Calculated properties

trigonal HfSnSe4 (#164), Ga-on-Sn substitution (Ga_Sn), 1 of 6 replaced; rev-vdW-DF2 (remark: doubtful: the moment doesn't fit the electron count, so bands are partly filled on this k-mesh); calculated HOMO-LUMO gap: 0.000 eV
orthorhombic MgCdTe2 (#31), (100)-oriented surface, 11.4 Å thick film; MS2; calculated minimum vertical band gap: 2.359 eV